DFT results

Crystal, Space group, System, Functional, Remark, Migration barrier [eV]
Al6Re, Cmcm, "exchange of a host Al atom with a neighboring Al vacancy, diffusion step of 2.66 Å between crystallographically equivalent Al sites, Wyckoff position 8e, displacement 0.35, 0, 0 in lattice coordinates", DFT (PBEsol), not checked against measurements, 0.28
Al3Li, Pm-3m, "exchange of a host Li atom with a neighboring Li vacancy, jump vector (1, 0, 0) in fractional coordinates, jump length 4 Å", RPBE, not checked against measurements, 2.05
niobium, Im-3m, "exchange of a solute Cr atom with a neighboring Nb vacancy, jump vector (0.5, 0.5, 0.5) in fractional coordinates, jump length 2.86 Å", DFT (PBEsol), not checked against measurements, 0.92
Ta, Im-3m, "jump of one solute W atom into a neighboring Ta vacancy, 2.86 Å jump with fractional vector 0.5, 0.5, 0.5", r2SCAN meta-GGA, not checked against measurements, 1.09
iridium monosilicide, Pnma, "exchange of a host Si atom with a neighboring Si vacancy, jump vector (0.14, -0.5, -0.5) in fractional coordinates, jump length 3.61 Å", RPBE, "not checked against measurements; the crystal distorts easily, so it may depend on the cell; may depend on the cell's size", 1.48
Al3Ni, Pnma, "jump of one host Al atom into a neighboring Al vacancy, 2.73 Å jump with fractional vector 0.16, 0.11, 0.5, from the 8d Al site to an equivalent one", DFT (PBEsol), not checked against measurements, 0.33
gold, Fm-3m, "exchange of a solute Sn atom with a neighboring Au vacancy, jump vector (0, 0.5, 0.5) in fractional coordinates, jump length 2.92 Å", RPBE, not checked against measurements, 0.38
vanadium trialuminide, I4/mmm, "hop of a host V atom into an adjacent V vacancy, 3.75 Å hop along (-1, 0, 0) in fractional coordinates, D0_22 phase", RPBE, not checked against measurements; not relaxed in its magnetic state, 6.13
Ru, P63/mmc, "jump of one solute Sb atom into a neighboring Ru vacancy, 2.64 Å jump with fractional vector 0.33, 0.67, 0.5", RPBE, not checked against measurements, 0.75
titanium trialuminide, I4/mmm, "exchange of a host Ti atom with a neighboring Ti vacancy, 3.83 Å hop along (0, -1, 0) in fractional coordinates, D0_22 phase", RPBE, not checked against measurements; another atom leaves its site on the way, 5.24
molybdenum, Im-3m, "exchange of a solute Sb atom with a neighboring Mo vacancy, jump vector (0.5, 0.5, 0.5) in fractional coordinates, jump length 2.73 Å", r2SCAN meta-GGA, not checked against measurements, 0.66
pentatitanium trisilicide, P6_3/mcm, "exchange of a host Ti atom with a neighboring Ti vacancy, Ti(6g) → equivalent site, jump length 3.16 Å, fractional displacement (0, 0.25, 0.5)", DFT (PBEsol), not checked against measurements; not relaxed in its magnetic state, 2.06